CoAs2 (cobalt diarsenide) (P21/c)
functional: the RPA on a reaction (on r²SCAN's orbitals)
energy required to release solid arsenic (RPA): 0.50 eV per As atom